When an O vacancy near the interface of amorphous Al₂O₃ on bixbyite In₂O₃(001) (2.4 Å into the bixbyite In2O3 from interface 1, at a site bonded to 4 In) is calculated with TASK (remark: one site in one model; the same calculation in HSE06 missed its lab check), the transition level above valence band of bixbyite In2O3 (+2/0) is 2.07 eV.